Formula & Space group & Case & Method & Remark & Result \\
\hline
heavily lanthanum-doped ZnO (P63mc, 2.78% of the zinc replaced, 1.2×10²¹ dopant atoms/cm³) & - & without spin-orbit coupling, periodic arrangement of neutral dopant atoms, undoped bulk r2SCAN cell dimensions & HSE06 on r²SCAN geometries & this method missed its lab check & calculated doping-induced band gap change between the host-like band edges -0.061 eV \\
gas-phase addition of N2H4 to MoO2Cl2 to form MoO(NH2NH)(OH)Cl2 & - & - & ωB97X-D3(BJ) & - & entropy change from separated reactants to the transition state on the singlet potential energy surface at 298 K and 1 bar -180.0 J/(mol K); ΔZPE‡ (singlet, relative to separated reactants) -4.3 kJ/mol \\
amorphous InGaZnO4 of low density (5.24 g/cm³) & - & O atom (bonded to 1 Ga and 3 Zn; 3.45 Å from the defect) at an O vacancy (charge +2; the missing O was bonded to 1 Ga and 2 Zn; nearest metals Zn at 1.9 Å, Zn at 2.0 Å, Ga at 2.2 Å, Zn at 3.3 Å and Ga at 3.5 Å) & LAK on r²SCAN geometries & such values missed their lab check; a learned potential made the glass & NQCC C_Q for ¹⁷O 1.73 MHz \\
reaction of adsorbed HCOOH with adsorbed Br to give adsorbed HCOO and adsorbed HBr on Mo(110) pre-covered with 5.3 Br atoms per nm² & - & A = 1.12 nm² & r²SCAN+rVV10//rev-vdW-DF2 & not checked against measurements; the layer rearranges into a higher form than its reference, and a lower one may exist & ΔEr (each adsorbed species calculated separately) 1.12 eV \\
HfBr4 on 4H-polytype SiC(0001) whose top Si atoms each carry one OH & - & non-dissociative adsorption, θ = 1.02 nm⁻² & r²SCAN+rVV10 & not checked against measurements; an idealized termination & ΔE_ads (negative means binding) -0.87 eV \\
the reaction cyclo[C(C(C)(CH3))CCC(CH2)CHCH]* → cyclo[C(C(C)(CH3))CCC(CH)CHCH]* + H* on Ru(0001) & - & - & optB88-vdW//rev-vdW-DF2 & the same calculation in rev-vdW-DF2 missed its lab check & forward activation barrier from the adsorbed reactant 0.92 eV \\
Si-Si bond cleavage in SiF3-SiH3 (a cluster model of silicon) by F⁻ in aqueous solution & - & explicit solvation by 3 further H2O, 1 mol dm⁻³ etchant, by an associative mechanism & r²SCAN-D4/SMD//B3LYP-D4 & this method missed its lab check; no saddle was found, so a constrained structure stands in for it; in ωB97M-V/SMD it lies below a neighboring minimum, so is no barrier from that side & G(TS1) − G(separated reactants) for Si–F formation at 25 °C 28.5 kJ/mol \\
surface decomposition of CH4* to CH3* + H* on the Si termination of NiSi2(111) & - & - & rev-vdW-DF2 & - & C-H bond length in the transition state (breaking bond) 1.42 Å; rigid-slab imaginary frequency at the first-order saddle point, given as a positive number 1268 cm⁻¹; net Bader charge of the adsorbate at the transition state -0.30 e; ZPE correction to the forward barrier -0.12 eV \\
amorphous phase of In-Ga-Zn-O with 3:2:1 cation stoichiometry & - & O atom (bonded to 1 In and 2 Ga; 2.74 Å from the defect) at interstitial H (charge +1; as a hydroxyl; nearest metals Ga at 2.4 Å, In at 2.6 Å, Zn at 2.6 Å, Ga at 2.8 Å and In at 3.1 Å) & r2SCAN meta-GGA & not checked against measurements; a learned potential made the glass; without the cell's charged background, about 0.2 eV higher per unit of positive charge; with the core hole its sign may differ & initial-state O 1s core-level shift (CLS) from the mean O binding energy in the defect-free film -0.49 eV; initial-state O 1s core-level binding energy shift relative to the same atom in the defect-free structure 0.10 eV \\
single N-for-O substitution in an amorphous oxide with cation composition In:Ga:Zn = 1:2:1 & - & original O coordination: 1 Zn at 1.99 Å, 2 In at 2.16 and 2.23 Å, 1 Ga at 2.18 Å, electron chemical potential at the CBM, referred to half a molecule each of N2 and O2 & HSE06 (relaxed in HSE06) & a learned potential made the glass; not checked against measurements, and a related check on crystals missed; one site in one model & defect formation energy E^f[X^q] for q = +1 6.59 eV; defect formation energy E^f[X^q] for q = 0 4.53 eV; defect formation energy E^f[X^q] for q = -1 3.90 eV \\
hydroxylated α-Al2O3(0001) (15.3 bridging OH/nm²) & - & band of the symmetric Si-C stretch of CH3 bonded to Si (one mode per cell) at the reacting site after the step O-H* + SiMe3(NMe2) → O-SiMe3* + HNMe2, simulation cell of 1.4 nm² & rev-vdW-DF2 & such values missed their lab check in r2SCAN+rVV10; the product may have lower forms & band position (harmonic approximation) 628 cm⁻¹ \\
α-cristobalite SiO2(101) with 4.9 Si-CH3 per nm² & - & etch step (*O)3Si(CH3) + HF(g) → (*O)3SiF + CH4(g) (HF replacing CH3), 1.63 nm² cell & ωB97M-V//r²SCAN+rVV10 & not checked against measurements & adsorption energy of the unreacted molecule (negative = exothermic) -0.41 eV; energy of reaction between the separated reactants and the separated products -1.59 eV; ΔE_rxn (separated reactants → adsorbed products, before desorption) -1.67 eV; desorption energy of the volatile product 0.07 eV \\
surface-bound CN on the (211) facet of iridium & - & A = 1.09 nm² & RPBE//rev-vdW-DF2 & the surface itself rearranges; may be far too high, as forms that rebuild the surface were set aside & coverage-dependent average formation energy per adsorbate, θ = 16.4 nm⁻², relative to CH4, NH3 and H2 in the gas phase 3.96 eV \\
diamond cubic Si & Fd-3m & Cd on Si's site, charge -2, atom: Si with 3 Si at 2.32 Å and 1 Cd at 2.48 Å, 2.5 Å from the defect & PBEsol ΔSCF on r²SCAN geometries & such values missed their lab check; one k-point can split like atoms by about 0.3 eV; the frozen core may make Si's shifts 10 to 20% too large & binding-energy shift of the Si 2p photoemission peak from its position in the defect-free material -1.24 eV \\
gaseous W(CO)3(PH3) & - & name: tricarbonyl(phosphine)tungsten & ωB97X-D3(BJ) & - & shortest W–C bond length (central atom to ligand) 1.918 Å; largest W–C separation between centre and ligand 2.004 Å; R_W–P 2.458 Å; narrowest C–W–C angle 86 °; largest carbon–tungsten–carbon bond angle 88 °; minimum bond angle θ(C–W–P) 90 ° \\
amorphous indium zinc oxide with an atomic In:Zn ratio of 2:1 & - & H atom (neighbours Zn at 1.85 Å (which has 4 O), Zn at 1.89 Å (5 O); nearest O at 2.27 and 2.36 Å) with the most spin in its sphere at interstitial H (charge 0; as H on metal; nearest metals Zn at 1.8 Å, Zn at 1.9 Å, Zn at 2.4 Å, In at 2.6 Å and In at 2.9 Å) & LAK on r²SCAN geometries & a learned potential made the glass; the structure isn't a minimum in HSE06; this form is never the stable one in HSE06 & ¹H isotropic hyperfine coupling constant 814 MHz; ¹H hyperfine coupling tensor principal component (smallest in magnitude) 812 MHz; principal hyperfine parameter Aii of ¹H (second largest in magnitude) 814 MHz; ¹H hyperfine coupling tensor principal component (largest in magnitude) 815 MHz \\
monolayer MoSe2 capped with one WSSe layer (Se-W-S, S facing up) in AbA CaC stacking order & - & stacking notation starts at the bottom, capitals mark anions, common in-plane lattice imposed on the layers & rev-vdW-DF2 & not checked against measurements & electrostatic potential step Δφ across the slab (vacuum above minus below) -629.5 mV; frequency of the shearing vibration between rigid layers 16.7 cm⁻¹; wavenumber of the rigid-layer breathing mode 28.2 cm⁻¹ \\
TiO2:La,P (rutile, 1 La_Ti + 1 P_Ti in 8 f.u.) & - & most stable configuration found, fully relaxed cell, P1 symmetry, parent rutile axes a ≤ b, monodomain response at 0 K and fixed strain & DFT (PBEsol) & the same calculation in r2SCAN+rVV10 missed its lab check; the rutile cell is partly reconstructed; undoped rutile TiO2 comes out much too soft & lowest principal value of the static dielectric constant κ 14.7; principal static dielectric constant ε2 (ε1 ≤ ε2 ≤ ε3) 26.7; static dielectric constant εs (largest principal component) 33.3 \\
the gas-phase dissociative ionization e⁻ + Hf(OMe)3(SMe) → Hf(OMe)2(SMe) + OCH3⁺ (rearranged) + 2 e⁻ & - & - & PBE0-D3(BJ)//ωB97X-D3(BJ) & not checked against measurements & thermochemical threshold at 0 K 12.35 eV \\
an N dangling bond (backed by three Ga) near the interface of SiO2 on the polar faces of GaN & - & 1.0 Å into the GaN from interface 2, the N face, (000-1), of GaN against SiO2 & TASK & one site in one model; the same calculation in HSE06 failed its lab check on Si and SiC & trap energy ET − EV for the 0/-1 transition, with respect to the GaN valence band 1.19 eV \\
amorphous phase of In-Ga-Zn-O with 3:1:2 cation stoichiometry & - & O atom (bonded to 2 In and 2 Zn; 3.66 Å from the defect) at an O vacancy (charge +2; the missing O was bonded to 1 In, 2 Ga and 1 Zn; nearest metals Zn at 2.0 Å, In at 2.1 Å, Ga at 2.2 Å, Ga at 2.3 Å and In at 3.7 Å) & LAK on r²SCAN geometries & such values missed their lab check; a learned potential made the glass; includes a lasting rearrangement of the glass; the sign means little, as η is near 1 & NQCC C_Q for ¹⁷O -2.17 MHz \\
Ti(CH3CH(CH3)O)4 adsorbed on Al-terminated γ-TiAl(110) & - & - & detailed balance with unit sticking on optB88-vdW//rev-vdW-DF2 & the same calculation in rev-vdW-DF2 missed its lab check on binding energies & lg(k_des/s⁻¹) at T = 200 °C -13.9; lg(k_des/s⁻¹) at T = 300 °C -7.5; lg(k_des/s⁻¹) at T = 400 °C -2.9 \\
an isolated pair of neutral Tc and Lu atoms & - & lowest electronic state found, relative to the separate atoms & scalar-relativistic Hartree-Fock & not checked against measurements & pair interaction energy at an interatomic distance of 0.35 Å 10213.7 eV; pair interaction energy at an interatomic distance of 0.4 Å 6989.4 eV; pair interaction energy at an interatomic distance of 0.45 Å 4893.7 eV; pair interaction energy at an interatomic distance of 0.5 Å 3433.0 eV; pair interaction energy at an interatomic distance of 0.6 Å 1792.7 eV; pair interaction energy at an interatomic distance of 0.7 Å 1013.8 eV \\
a-C:H (36 at.% H, C96H54) & - & one Ne atom, bottleneck in one amorphous cell, ringed by 21 C atoms, centred 1.44 Å from the closest atom of the unperturbed matrix, shortest contact d(Ne–H) = 1.91 Å & rev-vdW-DF2 on r²SCAN+rVV10 geometries & not checked against measurements; the glass is a bond-switching model & permeation barrier (highest point on the lowest-barrier path through the glass, relative to the free gas) 0.82 eV; diffusion activation energy ED (maximum along the most favourable pathway through the glass, measured from the most stable site) 0.94 eV \\